Simulation summary

When an O atom (bonded to 3 In; 2.85 Å from the defect) at an O vacancy holding one H (charge -1; as H on metal; the missing O was bonded to 3 In and 1 Ga; nearest metals Ga at 1.8 Å, In at 2.2 Å, In at 2.4 Å, In at 2.5 Å and Ga at 3.4 Å) in a-InGaZnO (In:Ga:Zn = 2:1:2) is calculated with r2SCAN (remark: such values missed their lab check; a learned potential made the glass; it may ionize in a larger cell; metals trap two of the electrons, and in HSE06 such forms are almost never as stable as charge +1; the sign means little, as η is near 1), the quadrupole coupling C_Q of ¹⁷O is 2.04 MHz and the field-gradient asymmetry η is 0.93. We ran harmonic transition-state theory on r2SCAN+rVV10//rev-vdW-DF2 on the reaction Ni(tmeda)Cl* + Al(CH3)2Cl2* → Ni(tmeda)(CH3)Cl* + Al(CH3)Cl2* on Al-terminated NiAl(100) (tmeda: tetramethylethylenediamine) (remark: the same calculation in rev-vdW-DF2 missed its lab check on barriers) and found that its log10 of the forward rate constant in s⁻¹ (200 °C, per site at unit coverages) is -6.3, its log10 of the forward rate constant in s⁻¹ (300 °C, per site at unit coverages) is -3.1 and its log10 of the forward rate constant in s⁻¹ (400 °C, per site at unit coverages) is -0.9.